{"compound": "Na3LiO4", "space_group": "Cm", "method": "RPA@r2SCAN", "remark": "doubtful: the cell and its end members may not have kept one structure", "energy of mixing from LiO and NaO in the C2/m structure [meV/atom]": 37.92}